Calculated properties

nickel monosilicide (NiSi) in Pnma, no. 62, randomly distributed C interstitials, concentration of 12.0 per 100 lattice sites, initially placed at the site identified by a DFT search | LDA on PBEsol geometries (remark: the interstitials may not be on their most stable site; a cell changed shape, which a film might not allow; not fully relaxed) | change in energy per interstitial (if begun instead on the site that a learned potential chose) 0.04 eV